* Y3Pd8Zn (No. 160): r2SCAN meta-GGA optical reflectivity R at 450 nm 56 %, optical reflectivity R at 550 nm 58 %, optical reflectivity R at 633 nm 53 %, optical reflectivity R at 650 nm 52 %
* BaAuS6 (No. 2): HSE06 hybrid DFT magnitude of the largest S magnetic moment within atomic spheres 0.11 μB
* CrNi2Cu (No. 123): r2SCAN meta-GGA bulk resistivity times mean free path along the axis where the product is largest 22.3 ×10⁻¹⁶ Ω m²
* Ca7RhN6 (Ibam): r2SCAN meta-GGA average volume per atom 16.0 Å³ per atom